First-principles data

According to vdW-DF-cx, Be5Zr (space group P6/mmm) has a density of electronic states g(E) within roughly 0.2 eV on either side of the Fermi level of 0.257 states/eV per atom.